First-principles data

## InPbCsBrCl5 [P1]
DFT-HSE06 results
remark: doubtful: it includes the strain energy of another functional's geometry
ΔE_mix vs. P312 CsPbInCl6 and P312 CsPbInBr6: -0.009 meV atom⁻¹